Computed values

Li$_{2}$MgSnSe$_{4}$ [Pc, monoclinic] | DFT (PBEsol) | electron effective mass 0.29 electron masses
ordered LaSe$_{0.75}$S$_{1.25}$ [P1, triclinic] | r2SCAN meta-GGA | electron effective mass 0.42 electron masses
Mg$_{2}$Ga$_{2}$S$_{2}$Se$_{3}$ [P-3m1, trigonal], nanosheet, 1 layer | DFT-LDA | electron effective mass 0.13 electron masses
ordered MgSe$_{0.2}$S$_{0.6}$Te$_{0.2}$ [Cm, monoclinic] | DFT (PBEsol) (remark: doubtful) | electron effective mass 0.31 electron masses
SrCuBiS$_{3}$ [P2$_{1}$/m, monoclinic] | HLE16 (remark: doubtful) | electron effective mass 0.64 electron masses
LiTaIrAl [F-43m, cubic] | HSE06 hybrid DFT | electron effective mass 0.34 electron masses
Cs3Al2GaBi3H3 [R3] | DFT (PBEsol) | electron effective mass 0.03 electron masses
ordered Si$_{0.25}$Ge$_{0.75}$C [Cm, monoclinic] | DFT (PBEsol) | electron effective mass 0.52 electron masses
ordered Mg$_{0.25}$Cd$_{0.75}$S$_{0.25}$Se$_{0.75}$ [Cm, monoclinic] | r2SCAN meta-GGA | electron effective mass 0.15 electron masses
BaAlGaB$_{2}$O$_{7}$ [R3, rhombohedral] | mTASK | electron effective mass 0.68 electron masses
GeI2 [P63mc] | r2SCAN+rVV10 | electron effective mass 0.30 electron masses
ordered GaSe$_{0.5}$S$_{0.5}$ [Imm2, orthorhombic], nanosheet, 2 layers | rev-vdW-DF2 | electron effective mass 0.17 electron masses